DFT results

With optB86b-vdW on r²SCAN geometries, we obtain for iron replacing nickel in AlNi [Pm3̄m, cubic] a magnetic moment of Fe of 0.53 μB.